First-principles data

compound  case  theory  crystal cohesive energy [eV per atom]
otavite (cadmium(II) carbonate)  based on the r2SCAN crystal structure  AFQMC  4.89